Calculated properties

(101)-oriented alpha-cristobalite SiO$_2$ with 4.9 Q3 Si-OH surface sites per nm², band of the rock of CH3 bonded to N (mixed with the symmetric N-C stretch of CH3 bonded to N; the 5th highest in wavenumber of 5 such; one mode per cell) at the reacting site after the step O-H* + SiMe2(NMe2)2 → O-SiMe(NMe2)2* + CH4, slab model with a cell area of 1.6 nm² by rev-vdW-DF2 (remark: such values missed their lab check in r2SCAN+rVV10; the product may have lower forms) => harmonic normal-mode frequency 998 cm^-1
otherwise clean Si(001)-2×1, band of the Ge-Cl stretch of Cl bonded to Ge (one mode per cell) at the reacting site before the step Cl* + H* → HCl(g) (at the two atoms of one dimer (Ge-Cl and Ge-H)), 2.4 nm² cell by PBEsol => harmonic normal-mode frequency 373 cm^-1